First-principles data

rev-vdW-DF2 run on SiO2(101) (α-cristobalite, 4.9 single silanols/nm²), band of the Si-O stretch of OH bonded to Si (mixed with the motion of the slab's own bonds; bend of OH bonded to Si; the higher in wavenumber of 2 such; 2 modes per cell) at the reacting site after the step O-HfBr3* + H2O → O-HfBr2(OH)* + HBr (earlier: HfBr4 binds at O-H and loses Br as HBr), 1.6 nm² cell (remark: such values missed their lab check in r2SCAN+rVV10; the product may have lower forms) finished: ω_harm (intensity-weighted mean) = 929 cm^-1